r2SCAN gives YTa3O9 (P21/m) an electric field gradient Vzz at Y of 4.57 ×10²¹ V/m² and a quadrupole asymmetry parameter for yttrium of 0.55.
r²SCAN+rVV10 gives SrCeAg2Br8 (P-1, no. 2) an electric field gradient Vzz at Ag of -8.84 ×10²¹ V/m², a quadrupole asymmetry parameter for silver of 0.39, an electric field gradient Vzz at Sr of 4.50 ×10²¹ V/m², a quadrupole asymmetry parameter for strontium of 0.74, a Sr quadrupolar coupling constant CQ (absolute value) of 33.2 MHz and a highest NQR transition frequency for Sr of 5.28 MHz.
r2SCAN predicts that TiMn2Ga4 (I4/mmm, no. 139) has an electric field gradient Vzz at Ti of 4.28 ×10²¹ V/m², a quadrupole asymmetry parameter for titanium of 0.00, a Ti quadrupolar coupling constant CQ (absolute value) of 25.5 MHz, a highest NQR transition frequency for Ti of 5.47 MHz, an electric field gradient Vzz at Mn of -5.84 ×10²¹ V/m² and a quadrupole asymmetry parameter for manganese of 0.00.
r2SCAN gives SrRhCuGe2 (I-4m2) an electric field gradient Vzz at Cu of 1.76 ×10²¹ V/m², a quadrupole asymmetry parameter for copper of 0.00, a Cu quadrupolar coupling constant CQ (absolute value) of 9.38 MHz, a highest NQR transition frequency for Cu of 4.69 MHz, an electric field gradient Vzz at Ge of 8.13 ×10²¹ V/m² and a quadrupole asymmetry parameter for germanium of 0.69.